[DFT-r2SCAN] Ru4ZnSi3 (space group P4/nbm, tetragonal), spin-orbit: if heavy: electron-phonon-coupling-weighted log-average phonon energy = 22.2 meV, λ_ep⟨(ħω)²⟩ in r²SCAN, including any correction for spin–orbit coupling = 161 meV²
[r2SCAN+rVV10] Hg3In6P7Se2 (space group Imm2): bulk modulus K = 64 GPa
[DFT-r2SCAN] CdIn2GeN4 (space group Pc): total magnetic moment per atom = 0.00 μB/atom
[DFT-r2SCAN] Li3SnGe2 (space group Cmmm, orthorhombic): hyperbolic bandwidth = 1.08 eV, C* (CIE L*C*h) = 15, L* = 94, a* (redness/greenness) = -3, colour coordinate b* = 15, plasma energy (minimum over polarisation directions) = 6.89 eV
[DFT-r2SCAN] RbCo2As2 (space group I4/mmm, tetragonal): volume per atom = 20.2 Å^3/atom
[r2SCAN+rVV10] Li2PbSiTe4 (space group I-42m): theoretical density = 5.45 g/cm^3, energy relative to competing phases = 33 meV per atom, cohesive energy (E_coh) = 3.22 eV per atom
[DFT-r2SCAN] Ba2TiSiN4 (space group Pca21, orthorhombic): total magnetic moment per atom = 0.00 μB/atom
[derived from Berry phases for the Born charges (r2SCAN+U)] MnVO4 (space group C2/m, monoclinic): largest principal component of the Born dynamical charge on vanadium = 6.11 e